With r2SCAN+rVV10, we obtain for MgLaScIn (space group F-43m, no. 216) an atomic volume of 26.3 Å³/atom. Calculations on Cu₂HgGeTe₂SSe (space group Cm, no. 8) with PET-MAD-S 1.6 (machine-learned potential) yield an atomic volume of 25.1 Å³/atom.